Simulation summary

Q: What does DFT (r2SCAN) give for Pt₃Sn₂Bi in Cmcm, orthorhombic?
A: The average Bader volume of Pt is 22.3 Å^3, the average Bader volume of Sn is 18.7 Å^3 and the average Bader volume of Bi is 22.8 Å^3.

Q: What does r2SCAN+U give for Sr₂Cu(HSeO₃)₂(SeO₃)₂ in P1̄, triclinic?
A: The average Bader volume of Sr is 16.6 Å^3, the average Bader volume of Cu is 11.8 Å^3, the average Bader volume of H is 1.9 Å^3, the average Bader volume of Se is 16.6 Å^3 and the average Bader volume of O is 15.0 Å^3.

Task: estimate the r2SCAN+U+rVV10 result for Rb₃NaMn₂Br₉ in P3̄m1, trigonal.
Answer: average Bader volume of Rb 29.8 Å^3, average Bader volume of Na 8.5 Å^3, average Bader volume of Mn 11.3 Å^3 and average Bader volume of Br 37.4 Å^3

Task: estimate the r2SCAN+rVV10 result for platinum(IV) sulfide in R3̄m, rhombohedral.
Answer: average Bader volume of Pt 15.8 Å^3 and average Bader volume of S 21.9 Å^3

Q: What does DFT (r2SCAN) give for Sr₂MgPt₃Al₄ in P4̄m2, tetragonal?
A: The average Bader volume of Sr is 18.2 Å^3, the average Bader volume of Mg is 7.0 Å^3, the average Bader volume of Pt is 37.1 Å^3 and the average Bader volume of Al is 12.6 Å^3.

Task: estimate the DFT (r2SCAN) result for CaAg₄In₆ in I4̄2m, tetragonal.
Answer: average Bader volume of Ca 16.3 Å^3, average Bader volume of Ag 21.8 Å^3 and average Bader volume of In 27.0 Å^3

Q: What does DFT (r2SCAN) give for HfPd₆Au₂ in C2/m, monoclinic?
A: The average Bader volume of Hf is 12.2 Å^3, the average Bader volume of Pd is 15.8 Å^3 and the average Bader volume of Au is 18.0 Å^3.

Q: What does r2SCAN+rVV10 give for arsenic(V) chloride in Pmmn, orthorhombic?
A: The average Bader volume of As is 10.7 Å^3 and the average Bader volume of Cl is 30.6 Å^3.

Task: estimate the DFT (r2SCAN) result for Mg₂AuGa in P2₁/m, monoclinic.
Answer: average Bader volume of Mg 6.6 Å^3, average Bader volume of Au 34.5 Å^3 and average Bader volume of Ga 26.4 Å^3

Q: What does DFT (r2SCAN) give for BaCo₂AsP in I4mm, tetragonal?
A: The average Bader volume of Ba is 25.4 Å^3, the average Bader volume of Co is 12.4 Å^3, the average Bader volume of As is 22.9 Å^3 and the average Bader volume of P is 20.6 Å^3.

Q: What does DFT (r2SCAN) give for CaLaAu₁₀ in Pmmm, orthorhombic?
A: The average Bader volume of Ca is 14.9 Å^3, the average Bader volume of La is 22.3 Å^3 and the average Bader volume of Au is 21.3 Å^3.

Task: estimate the DFT (r2SCAN) result for Sc3AgAl3Sn2 in P-62m.
Answer: average Bader volume of Sc 12.7 Å^3, average Bader volume of Ag 29.1 Å^3, average Bader volume of Al 14.4 Å^3 and average Bader volume of Sn 35.4 Å^3